Calculated properties

HSE06 gives ZrPH [P-6m2, no. 187] a computed band gap of 0.11 eV. r²SCAN gives Mn8Ni6Si3 [Pm-3m] a ΔE_f of 0.11 eV per atom. r²SCAN gives La2Mg3Os [P4/mmm] an atomic volume of 26.0 Å^3/atom. HSE06+D3 gives MgHgBr4 [R-3m, no. 166] a computed smallest direct band-gap energy E_g,dir of 3.32 eV, a crystal density of 5.55 g/cm³ and an E_hull (compound itself excluded from the hull) of 24 meV per atom. r²SCAN predicts that tetragonal double perovskite strontium zinc tungstate has a crystal density of 6.92 g/cm³, an E_hull (compound itself excluded from the hull) of -11 meV per atom and an E_coh per atom of 5.72 eV per atom. r²SCAN gives ThAl4C4 [I4/m, no. 87] a crystal density of 5.72 g/cm³, an E_hull (compound itself excluded from the hull) of -28 meV per atom and an E_coh per atom of 5.98 eV per atom. r2SCAN linear response, Monte Carlo predicts that BaFe2Se4 [I4/m] (transition: Néel) has an AFM transition temperature T_N from linear-response J_ij of 403 K. PBE gives NbGeSb [P4/nmm, no. 129] a magnetization M of 0.00 μ_B/atom.